Computed values

According to DFT (r2SCAN), SrLaCu4 [P6/mmm, no. 191] has a ΔEf of -0.11 eV per atom.
According to r2SCAN+rVV10, NaGa5S8 [P-4, no. 81] has a crystal density of 3.45 g/cm3, a signed distance to the hull of all other phases (positive above) of 69 meV atom⁻¹ and a cohesive energy per atom of 3.77 eV per atom.